First-principles data

interstitial oxygen near the interface between amorphous HfO₂ and the underlying amorphous InGaZnO₄ (3.2 Å into the amorphous HfO2 from interface 2, bonded to 1 Hf + 1 O at charge +2, bonded to 1 Ga + 2 In + 1 Zn at charge -2) was studied in HISS (remark: one site in one model; shallow levels aren't counted; the defect moves or rebonds away from this site; its depth differs with its charge), where its equilibrium charge state for EF = E_VBM of a-InGaZnO₄ equals 2 e and its equilibrium defect charge in the n-type limit, EF = EC of amorphous InGaZnO₄ equals -2 e.
Within RPBE//rev-vdW-DF2, SiHCl₃ on Si-terminated NbSi₂(10-12) with 16.9 Nb atoms per nm² preadsorbed (1.53 nm² cell) (remark: the same calculation in rev-vdW-DF2 missed its lab check on clean surfaces; the surface itself rearranges; the layer rearranges into a lower form than its reference; an adsorbed state may be short-lived; it may split as it lands; the layer is metastable) is found to have an adsorption energy E_ads (negative = bound) of -0.19 eV.
interstitial C near the interface of nitrided SiO₂ on 4H-SiC(11-20) (0.9 Å into the 4H-SiC from interface 2, bonded to 1 C + 2 Si at charge +2, bonded to 4 Si at charge -2) was studied in HISS (remark: one site in one model; the defect moves or rebonds away from this site; its depth differs with its charge; the same calculation in HSE06 missed its lab check), where its U_eff (q = +1) equals 1.51 eV.
the reaction Rh(CH3)(PF3)2* → Rh(PF3)2* + CH3* on Rh(100) was studied in rev-vdW-DF2 (remark: the barrier may be far too high, as the path may not begin at the reactant's lowest pose), where its Rh-C bond length in the transition state (breaking bond) equals 2.59 angstrom, its imaginary frequency of the transition state (magnitude, rigid slab) equals 50 cm⁻¹, its net Bader charge of the adsorbate at the transition state equals -0.23 e and its change in forward activation energy on including zero-point energy equals -0.04 eV.
Within r2SCAN with a full core hole, an O atom (neighbours Zn at 1.94 Å (which has 4 O), Zn at 1.94 Å (4 O), Zn at 2.10 Å (5 O), In at 2.23 Å (6 O)) in amorphous InZnO_x (In/Zn = 1/5) (defect-free, quenched sample 3, 1 eV broadening, energy scale calibrated to ZnO's measured peak) (remark: such values missed their lab check; a learned potential made the glass) is found to have an E_onset (O K-edge, σ = 0.25 Mb) of 532.06 eV, a center of mass of the O K-edge XAS spectrum between 528 and 548 eV of 538.50 eV, an oxygen K-edge absorption peak energy (1st of 3 peaks) of 534.6 eV, an energy of the 2nd of 3 peaks in the O K-edge XANES of 537.7 eV and an oxygen K-edge NEXAFS peak position (3rd peak out of 3) of 543.6 eV.
A Cl atom (in Cl2HSi; bonded to Si, and to Cu of the surface) of reacted SiHCl3 (split into Cl2HSi (on Cu and O) and Cl (on Cu)) on bare Cu2O(111) (coverage 0.81 per nm²) was studied in HSE06 ΔSCF on r2SCAN+rVV10 geometries (remark: not checked against measurements; another termination may be more stable; the surface is metastable, as it has a lower form; includes a rearrangement of the slab; other products may be lower), where its Cl 2p3/2 core-electron binding energy shift (ΔCEBE) relative to Cl bound to Si in an isolated SiHCl₃ molecule equals -0.84 eV.
A surface O atom (bonded to 2 Al, and to Si of the adsorbate; 0.3 Å above the adsorbate-free surface's top heavy atom) beside intact adsorbed SiH2(NMe2)2 on bare (0001) surface of α-Al₂O₃ (coverage 0.73 per nm²) was studied in r2SCAN on r2SCAN+rVV10 geometries (remark: partly dissociated, with a bond stretched by over 18%; a bond of the surface opens), where its Bader effective charge of oxygen in the ground state equals -1.67 e and its Bader charge of O with the core hole (hole charge included) equals -0.97 e.
Within hybrid DFT (HSE06), Si dangling bond back-bonded to two N and one O near the Si₄O₅N₂/Si(001) interface (1.9 Å into the amorphous Si4O5N2 from interface 1, total charge 0, reaction: Si-Cl + H2O → Si-OH + HCl) (remark: one path at one site in one model; more than one step, with one saddle converged; not checked against measurements) is found to have a forward activation energy of 1.77 eV and a backward barrier of 2.11 eV.